DFT results

Compound & Space group & System & Functional & Remark & Ionization potential [eV] \\
\hline
Cd$_{3}$Mg$_{2}$Se$_{2}$Te$_{3}$ (100) & Imm2, #44 & film 6.7 angstroms in thickness & DFT (PBEsol) & doubtful: the cells may differ in a second way, such as a distortion that only some of them made, so their differences needn't come from the stated change & 5.41 \\